the reaction CH2CNHC* → CH2CNC* + H* on Ru(0001)
functional: r2SCAN+rVV10//rev-vdW-DF2
remark: not checked against measurements
reaction energy (each species adsorbed separately): 0.01 eV